Computed values

Within PBEsol+SOC, PdFeOTe (P4/nmm) is found to have a density of states N(E) averaged over approximately EF ± 0.2 eV of 0.741 states/eV per atom, a largest local spin magnetic moment μ_spin of 2.863 Bohr magnetons and a largest magnitude of the atomic orbital moment μL of 0.034 Bohr magnetons.